DFT results

transition-state theory on rev-vdW-DF2//r2SCAN+rVV10 (no better than guessing on published processes) run on Mo(110), with half a layer of O in threefold hollows (2×1) versus methylated amorphous SiO2 (a model of SiOCH), with 2.8 Si-CH3 and 1.4 OH per nm², initial uptake of tricarbonyl(2,3-dimethylbutadiene)ruthenium with no inhibitor, P_prec = 10 Pa (remark: this method missed its lab check on sticking probabilities; first steps on ideal surfaces, not a film's selectivity; one patch of a glass that a learned potential made; the limits are for a further step that takes 1 s or no time; the slab may have a lower form; this approach missed its lab check on selectivity; uptake on O-covered Mo may be too high; uptake on SiOCH may be too low) finished: lower limit of log10 of the uptake rate on O-covered Mo over that on SiOCH (250 °C) = 8.8, lower limit of log10 of the uptake rate on O-covered Mo over that on SiOCH (350 °C) = 5.1, upper limit of log10 of the uptake rate on O-covered Mo over that on SiOCH (250 °C) = 15, upper limit of log10 of the uptake rate on O-covered Mo over that on SiOCH (350 °C) = 14